Calculated properties

According to PBE0, Mg<sub>2</sub>Mo<sub>3</sub>O<sub>8</sub> (space group P6<sub>3</sub>mc) has a theoretical least direct gap of 3.81 eV and a density of 5.46 g/cm³. At the HSE06 level, Pb<sub>3</sub>Ga<sub>4</sub>Al<sub>6</sub>GeO<sub>20</sub> (space group C2/m) shows a theoretical least direct gap of 4.55 eV. At the r2SCAN level, CsCl-type CsH (space group Pm-3m) shows a theoretical least direct gap of 3.18 eV. In experiments on CsH (Fm-3m), the band gap is 4.4 eV (at zero pressure). According to HSE06, KSnSb (space group R3m) has a theoretical least direct gap of 0.83 eV, a density of 4.18 g/cm³ and an energy above competing phases of -40 meV/atom. At the HSE06 level, GeSiO4 (space group P2/c) shows a theoretical least direct gap of 5.47 eV. At the HSE06 level, Gd<sub>2</sub>Y<sub>2</sub>O<sub>4</sub>TeF<sub>2</sub> (space group P2<sub>1</sub>/c) shows a theoretical least direct gap of 2.40 eV. According to r2SCANh, MgTiMoO<sub>6</sub> (space group P2<sub>1</sub>2<sub>1</sub>2) has a theoretical least direct gap of 3.56 eV and a density of 4.54 g/cm³. At the HSE06 level, PbCuCrS3 (space group Cmcm) shows a theoretical least direct gap of 1.34 eV. According to HSE06, Cu3Au3Ta2Te8 (space group R3m) has a theoretical least direct gap of 1.87 eV. At the HSE06 level, LaRh<sub>3</sub>Te<sub>6</sub> (space group Cmc2<sub>1</sub>) (no spin) shows a theoretical least direct gap of 0.91 eV and a density of 7.10 g/cm³. According to HSE06, BeSiN<sub>2</sub> (space group P-4m2) has a theoretical least direct gap of 4.92 eV and a density of 3.29 g/cm³. When BeSiN2 (wurtzite, P63mc) is measured, the density is 3.24 g/cm³ (X-ray density). At the HSE06 level, Sn<sub>2</sub>GeTe<sub>3</sub> (space group P3<sub>1</sub>) shows a theoretical least direct gap of 0.72 eV. At the HSE06 level, CuIn4Se6 (space group P1) shows a theoretical least direct gap of 1.66 eV and a theoretical band gap with spin-orbit coupling of 1.59 eV. At the HSE06 level, NaCu<sub>2</sub>SiS<sub>2</sub>F<sub>3</sub> (space group P-4) shows a theoretical least direct gap of 2.49 eV, a density of 2.75 g/cm³ and an energy above competing phases of 89 meV/atom. At the HSE06 level, MgSeO<sub>4</sub> (space group Cmcm) shows a theoretical least direct gap of 5.57 eV, a density of 3.77 g/cm³ and an energy above competing phases of -57 meV/atom. According to HSE06, AsOCl (space group P212121) has a theoretical least direct gap of 3.79 eV.